DFT (PBEsol) run on LaVS₄ (I4₁/a, #88) finished: bulk modulus B0 = 67 GPa
PET-OMat-S (machine-learned potential) run on Ta₄Pt₅ (I4/mmm, #139) finished: bulk modulus B0 = 229 GPa
DFT (PBEsol) run on Ta₃Ge (I-4, #82), at the lattice parameters of Ta₃Si finished: bulk modulus B0 = 236 GPa
r2SCAN meta-GGA run on PtZn7Cd (Fmm2) finished: bulk modulus B0 = 105 GPa
EAM (force field) run on Ti₃Co₂Al₃ (P-62m, #189) (remark: doubtful: it relaxed to a cell whose proportions differ from the given one's by over 8%) finished: bulk modulus B0 = 85 GPa
SevenNet-l3i5 (machine-learned potential) run on MgAl₂HfO₆ (R3, #146) finished: bulk modulus B0 = 179 GPa
PET-OMat-S (machine-learned potential) run on Ru7Ir3 (P-6m2) finished: bulk modulus B0 = 313 GPa
r2SCAN meta-GGA run on PtCuZn₄ (C2/m, #12) finished: bulk modulus B0 = 138 GPa
PET-MAD-S 1.6 (machine-learned potential) run on Ba₂WAlO₆ (Fm-3m, #225) finished: bulk modulus B0 = 178 GPa
PET-OMat-S (machine-learned potential) run on LuHfTi₂N₄ (P2/m, #10) finished: bulk modulus B0 = 233 GPa
DFT (PBEsol) run on Be₂CuAlTe₄ (I-42m, #121) finished: bulk modulus B0 = 59 GPa
PET-OMat-S (machine-learned potential) run on V₂Co (I4/mcm, #140) finished: bulk modulus B0 = 203 GPa